First-principles data

[PBEsol] FeV2 (space group P-3m1, #164), on the lattice of V2Ru: mean distance to the nearest neighbour = 2.531 Å, mean distance from the Fe site to its 14 nearest neighbours = 2.738 Å
[PBEsol] BiTiTa2 (space group Cmcm, #63), on the lattice of Hf2TiBi: mean distance to the nearest neighbour = 2.926 Å, mean distance from the Ta site to its 12 nearest neighbours = 3.008 Å
[rev-vdW-DF2] Mg2Ge5ZnO8 (space group P4mm, #99), on the lattice of Mg2Sn5ZnO8: mean distance to the nearest neighbour = 2.080 Å, mean distance from the Ge site to its 4 nearest neighbours = 2.165 Å
[r2SCAN] SnCu4GeTe6 (space group Cm, #8), +1% uniaxial strain along [010], other dimensions held: mean distance to the nearest neighbour = 2.593 Å, shortest distance from Sn to its first shell of neighbours = 2.776 Å, longest distance from Sn to its first shell of neighbours = 2.866 Å
[HSE06] SnMg5S4Te2 (space group P3m1, #156), on the lattice of Mg5ZnS4Te2: mean distance to the nearest neighbour = 2.490 Å, mean distance from the Sn site to its 4 nearest neighbours = 2.733 Å
[HSE06] CdPb4S4Te (space group I4/m, #87), +1% uniaxial strain along [100], other dimensions held: mean distance to the nearest neighbour = 2.797 Å, shortest distance from Pb to its first shell of neighbours = 2.767 Å, longest distance from Pb to its first shell of neighbours = 3.410 Å
[PBEsol] NpSi3 (space group P4/mmm, #123), +2.4% biaxial strain in the (001) plane, other dimensions held: mean distance to the nearest neighbour = 2.826 Å, shortest distance from Np to its first shell of neighbours = 2.826 Å, longest distance from Np to its first shell of neighbours = 2.878 Å
[r2SCAN] Ga6Os6Mn (space group Immm, #71), on the lattice of MnFe6Ga6: mean distance to the nearest neighbour = 2.518 Å, mean distance from the Os site to its 10 nearest neighbours = 2.532 Å
[r2SCAN] Al7P2As3Bi2 (space group R3m, #160), +1.6% biaxial strain in the (0001) plane, other dimensions held: mean distance to the nearest neighbour = 2.487 Å, shortest distance from P to its first shell of neighbours = 2.379 Å, longest distance from P to its first shell of neighbours = 2.499 Å
[HSE06] Ba2MgS2Br2 (space group I4/mmm), +3.6% biaxial strain in the (001) plane, other dimensions held: mean distance to the nearest neighbour = 2.878 Å, shortest distance from Mg to its first shell of neighbours = 2.570 Å, longest distance from Mg to its first shell of neighbours = 2.570 Å
[HSE06] Cd2CrAl3O8 (space group R-3m), +3.38% shear strain between [11-20] and [0001]: mean distance to the nearest neighbour = 1.959 Å, shortest distance from Cr to its first shell of neighbours = 2.001 Å, longest distance from Cr to its first shell of neighbours = 2.025 Å
[PBEsol] Cu2CeLaGe2 (space group P-6m2, #187), on the lattice of LaCeCu2Si2: mean distance to the nearest neighbour = 2.632 Å, mean distance from the Ge site to its 3 nearest neighbours = 2.400 Å
[r2SCAN] NbCuO3 (space group P21/c, #14), +1.6% biaxial strain in the (100) plane, other dimensions held: mean distance to the nearest neighbour = 1.926 Å, shortest distance from Nb to its first shell of neighbours = 1.880 Å, longest distance from Nb to its first shell of neighbours = 2.247 Å
[r2SCAN] Pt4Y3As4 (space group Immm, #71), on the lattice of Y3Ni4As4: mean distance to the nearest neighbour = 2.489 Å, mean distance from the Pt site to its first shell of neighbours = 2.377 Å
[r2SCAN] SnAg4Sc5 (space group P4/mmm, #123), on the lattice of Sc5Ag4Al: mean distance to the nearest neighbour = 2.936 Å, mean distance from the Sn site to its 8 nearest neighbours = 3.055 Å
[r2SCAN] Cs2GeCl2At2 (space group I4/mmm, #139), on the lattice of Cs2SnCl2At2: mean distance to the nearest neighbour = 3.144 Å, mean distance from the Ge site to its 4 nearest neighbours = 2.823 Å
[r2SCAN] TiCdRb2O4 (space group I-4, #82), on the lattice of K2CdTiO4: mean distance to the nearest neighbour = 2.090 Å, mean distance from the Rb site to its 4 nearest neighbours = 2.767 Å
[r2SCAN] Zn2Sc3AlO8 (space group R-3m), on the lattice of Zn2Ga3AlO8: mean distance to the nearest neighbour = 1.924 Å, mean distance from the Sc site to its 6 nearest neighbours = 2.038 Å
[r2SCAN] Y4Sb3S (space group Pmm2, #25), on the lattice of Y4Sb3Se: mean distance to the nearest neighbour = 3.055 Å, mean distance from the S site to its 6 nearest neighbours = 3.038 Å
[r2SCAN] antifluorite OsK2Br6, +2% uniaxial strain along [111], other dimensions held: mean distance to the nearest neighbour = 2.752 Å, shortest distance from Os to its first shell of neighbours = 2.493 Å, longest distance from Os to its first shell of neighbours = 2.493 Å
[r2SCAN] Sc5GeTe4 (space group I4/m, #87), +3% shear strain between [100] and [001]: mean distance to the nearest neighbour = 2.779 Å, shortest distance from Sc to its first shell of neighbours = 2.644 Å, longest distance from Sc to its first shell of neighbours = 3.131 Å
[PBEsol] Pd2C (space group I4/mcm), on the lattice of Pd2B: mean distance to the nearest neighbour = 2.309 Å, mean distance from the C site to its 10 nearest neighbours = 2.330 Å
[r2SCAN] AlGa5N3As3 (space group P3m1, #156), +2.4% biaxial strain in the (0001) plane, other dimensions held: mean distance to the nearest neighbour = 2.117 Å, shortest distance from N to its first shell of neighbours = 1.966 Å, longest distance from N to its first shell of neighbours = 2.175 Å
[rev-vdW-DF2] CuScTe2 (space group Pm), on the lattice of CuAlTe2: mean distance to the nearest neighbour = 2.720 Å, mean distance from the Sc site to its 8 nearest neighbours = 2.816 Å